Simulation summary

- CsH₂ClF₈ (P1̄): r²SCAN nearest neighbours (H–F) 0.94 Å, nearest neighbours (Cl–F) 1.77 Å, nearest neighbours (Cs–F) 3.05 Å
- LaRhPdP2 (P4/nmm): r²SCAN nearest neighbours (Rh–P) 2.36 Å, nearest neighbours (Pd–P) 2.54 Å, nearest neighbours (La–P) 3.17 Å
- YCr₆P₄ (P6̄m2): r²SCAN nearest neighbours (Cr–P) 2.38 Å, nearest neighbours (Y–P) 2.86 Å
- Ra4SnI4 (C2/m): r2SCAN+rVV10 nearest neighbours (Ra–Sn) 3.41 Å, nearest neighbours (Ra–I) 3.58 Å
- Cs₃Na₂SnP₃ (Cmce): r2SCAN+rVV10 nearest neighbours (Sn–P) 2.54 Å, nearest neighbours (Na–P) 2.89 Å, nearest neighbours (Cs–P) 3.54 Å, nearest neighbours (Cs–Na) 3.59 Å
- Na2HP3O9 (P-1): r²SCAN nearest neighbours (H–O) 1.05 Å, nearest neighbours (P–O) 1.48 Å, nearest neighbours (Na–O) 2.26 Å
- LaMgCuZn (F4̄3m): r²SCAN nearest neighbours (La–Zn) 3.02 Å, nearest neighbours (Mg–Cu) 3.02 Å
- Mn2CrNpO8 (Cmm2): r2SCAN+U nearest neighbours (Mn–O) 1.85 Å, nearest neighbours (Cr–O) 1.92 Å, nearest neighbours (Np–O) 2.01 Å